DFT results

We ran DFT (r2SCAN) on tetragonal Al1 Rh1 Ru1 Ti1 (P4mm, no. 99) (remark: doubtful: differences from other cells or methods may come from unequal k-meshes, smearings or other settings) and found that its elastic constant C44 is 105.9 GPa.

When tetragonal Ba2 O6 Ru1 Zr1 (P4/mmm, no. 123) is calculated with MACE-MPA-0 (machine-learned potential), the elastic constant C44 is 71.02 GPa and the highest zone-centre vibration of the computed cell is 680.8 cm⁻¹.

When rhombohedral C1 Hg1 O1 Sn1 (R3m, no. 160) is calculated with DFT (PBE), the elastic constant C44 is 36.05 GPa, the Poisson's ratio (Hill average) is 0.299, the longitudinal speed of sound in a polycrystal is 4.349 km/s, the transverse speed of sound in a polycrystal is 2.330 km/s and the elastic Debye temperature is 300.2 K.

When YSc6N7 (R-3m) is calculated with MACE-MPA-0 (machine-learned potential), the elastic constant C44 is 149.0 GPa and the Poisson's ratio (Hill average) is 0.172.

When LaGe2TaO8 (I-4m2) is calculated with SevenNet-l3i5 (machine-learned potential), the elastic constant C44 is 47.64 GPa, the highest zone-centre vibration of the computed cell is 839.9 cm⁻¹, the Poisson's ratio (Hill average) is 0.339, the longitudinal speed of sound in a polycrystal is 6.158 km/s, the transverse speed of sound in a polycrystal is 3.038 km/s and the elastic Debye temperature is 432.1 K.

When TiSn3S8 (R-3m) is calculated with PET-OMat-S (machine-learned potential), the elastic constant C44 is 24.30 GPa.

We ran EAM (force field) on rhombohedral Ag1 Mg1 (R-3m, no. 166) (remark: doubtful: it relaxed to a cell whose proportions differ from the given one's by over 8%) and found that its elastic constant C44 is 15.32 GPa, its Poisson's ratio (Hill average) is 0.363, its longitudinal speed of sound in a polycrystal is 4.002 km/s, its transverse speed of sound in a polycrystal is 1.858 km/s and its elastic Debye temperature is 231.6 K.

When Ba3Zr2Nb2O12 (R-3m) is calculated with SevenNet-l3i5 (machine-learned potential), the elastic constant C44 is 105.6 GPa, the highest zone-centre vibration of the computed cell is 805.7 cm⁻¹, the Poisson's ratio (Hill average) is 0.261, the longitudinal speed of sound in a polycrystal is 7.063 km/s, the transverse speed of sound in a polycrystal is 4.017 km/s and the elastic Debye temperature is 537.6 K.

We ran r2SCAN+rVV10 on chalcopyrite magnesium silicon diphosphide and found that its elastic constant C44 is 56.19 GPa, its Poisson's ratio (Hill average) is 0.301, its longitudinal speed of sound in a polycrystal is 7.516 km/s, its transverse speed of sound in a polycrystal is 4.013 km/s and its elastic Debye temperature is 485.9 K.

When trigonal Mo1 N2 Ta1 (P-3m1, no. 164) is calculated with PET-OMAD-S (machine-learned potential), the elastic constant C44 is 261.8 GPa.

We ran PET-OMAD-S (machine-learned potential) on trigonal Al2 Ga2 P3 Sb1 (P3m1, no. 156) and found that its elastic constant C44 is 28.97 GPa and its highest zone-centre vibration of the computed cell is 427.9 cm⁻¹.

When TiRuIrAl (P4mm) is calculated with PET-MAD-S 1.6 (machine-learned potential), the elastic constant C44 is 99.86 GPa, the Poisson's ratio (Hill average) is 0.259, the longitudinal speed of sound in a polycrystal is 5.701 km/s, the transverse speed of sound in a polycrystal is 3.252 km/s and the elastic Debye temperature is 445.6 K.

We ran PET-OMAD-S (machine-learned potential) on rhombohedral Cu2 O6 W1 Zr1 (R-3, no. 148) and found that its elastic constant C44 is 71.70 GPa, its Poisson's ratio (Hill average) is 0.346, its longitudinal speed of sound in a polycrystal is 6.382 km/s, its transverse speed of sound in a polycrystal is 3.100 km/s and its elastic Debye temperature is 464.9 K.

We ran PET-OMat-S (machine-learned potential) on rhombohedral C3 Ge4 Si7 (R3m, no. 160) and found that its elastic constant C44 is 52.35 GPa and its Poisson's ratio (Hill average) is 0.235.

When tetragonal Co4 Fe5 Ni1 (P4/mmm, no. 123) is calculated with PET-OMat-S (machine-learned potential), the elastic constant C44 is 113.7 GPa and the Poisson's ratio (Hill average) is 0.354.

When tetragonal Ag1 Al2 Co1 (P4/mmm, no. 123) is calculated with PET-OMat-S (machine-learned potential), the elastic constant C44 is 61.65 GPa.

We ran PET-OMat-S (machine-learned potential) on NaLiSc2Te4 (P4/mmm) and found that its elastic constant C44 is 20.05 GPa.

When trigonal ordered Ta0.5Nb0.5Co2 (P-3m1, no. 164) is calculated with MACE-MPA-0 (machine-learned potential), the elastic constant C44 is 55.46 GPa and the Poisson's ratio (Hill average) is 0.358.

We ran SevenNet-l3i5 (machine-learned potential) on trigonal ordered W0.5Mo0.5N (P3m1, no. 156) and found that its elastic constant C44 is 89.57 GPa.

When trigonal Al2 Ga2 N3 P1 (P3m1, no. 156) is calculated with MACE-MPA-0 (machine-learned potential), the elastic constant C44 is 64.82 GPa.

When trigonal Fe1 Mn1 Te2 (P-3m1, no. 164) is calculated with PET-OMat-S (machine-learned potential), the elastic constant C44 is 44.79 GPa, the Poisson's ratio (Hill average) is 0.200, the longitudinal speed of sound in a polycrystal is 3.712 km/s, the transverse speed of sound in a polycrystal is 2.272 km/s and the elastic Debye temperature is 278.1 K.

When rhombohedral Al3 Ga1 In2 O12 Y2 (R3, no. 146) is calculated with SevenNet-l3i5+D3(BJ) (machine-learned potential), the elastic constant C44 is 73.03 GPa, the highest zone-centre vibration of the computed cell is 705.1 cm⁻¹, the energy of mixing from YInGa2O6 and YInAl2O6 in the R3 structure is 0.880 meV/atom, the Poisson's ratio (Hill average) is 0.314, the longitudinal speed of sound in a polycrystal is 7.037 km/s and the transverse speed of sound in a polycrystal is 3.666 km/s.

We ran SevenNet-l3i5 (machine-learned potential) on trigonal Al1 As1 Ga1 Sb1 (P3m1, no. 156) and found that its elastic constant C44 is 21.29 GPa.

We ran SevenNet-l3i5 (machine-learned potential) on hexagonal Cr1 Ni3 (P-6m2, no. 187) and found that its elastic constant C44 is 57.41 GPa, its Poisson's ratio (Hill average) is 0.369, its longitudinal speed of sound in a polycrystal is 6.373 km/s, its transverse speed of sound in a polycrystal is 2.906 km/s and its elastic Debye temperature is 438.2 K.